Computed values

## bare Mo(110) versus amorphous HfO2 with 6.7 F per nm², initial uptake of MoCl5 with no inhibitor, precursor at 10 Pa
transition-state theory on optB88-vdW//r²SCAN+rVV10 (no better than guessing on published processes) results
remark: r2SCAN+rVV10 missed its lab check on sticking probabilities; first steps on ideal surfaces, not a film's selectivity; one patch of a glass that a learned potential made; the limits are for a further step that takes 1 s or no time; the slab has a lower form; this approach missed its lab check on selectivity; uptake on Mo(110) may be too high; uptake on fluorinated HfO2 may be too low
lower bound on log10 of the Mo(110)-to-fluorinated-HfO$_{2}$ uptake rate ratio (400 °C): 0.0
lower bound on log10 of the Mo(110)-to-fluorinated-HfO$_{2}$ uptake rate ratio (550 °C): 0.0
upper bound on log10 of the ratio of the uptake rate on Mo(110) to that on fluorinated HfO$_{2}$ at 400 °C: 3.3
upper bound on log10 of the ratio of the uptake rate on Mo(110) to that on fluorinated HfO$_{2}$ at 550 °C: 5.8